DFT results

| Compound | System | Method | Remark | Solution energy (taking up rock-salt MgO and giving off monoclinic HfO2) [eV per Mg] |
|---|---|---|---|---|
| free-standing (001) slab of polar orthorhombic (Pca21) HfO2 with 6 cation layers | polar axis c, 1×2 cell, with 2 × (OH⁻ added on the positive face and H⁺ added on the negative face), doped with 1 Mg for Hf and 1 O vacancy per 52 Å² cell, dopants in the outermost cation layer at the polarization's negative face | PBEsol on r2SCAN+rVV10 geometries | not checked against measurements | -0.230 |